Computed values

When Ag2Cd(CN)4 (space group P2/m) is calculated with r²SCAN, on the structure from r²SCAN, the electronic permittivity in r2SCAN is 3.32. We ran r²SCAN, on the structure from r²SCAN on α-Li₃BN₂ and found that its electronic permittivity in r2SCAN is 3.64.